Within PBEsol, N substituting for O (6-fold site) in monoclinic Ca<sub>4</sub>O<sub>3</sub>F<sub>2</sub> (C2/m, monoclinic) (1 in 9) (remark: doubtful: two programs disagree under PBEsol) is found to have a maximum spin magnetic moment on a single atom of 0.753 Bohr magnetons.
Within PBEsol, the (11-20) facet of rhombohedral ZnO (R3m, rhombohedral) (8.1 Å film) is found to have a surface energy σ of 1.0 J/m2.